{"formula": "YLuO3", "sg": "R3c", "case": "neutral Y-on-Lu antisite, 30-atom cell", "xc": "HSE06", "computed largest gap near E_F [eV]": 6.055, "computed ε(lowest unoccupied) − ε(highest occupied) [eV]": 6.055}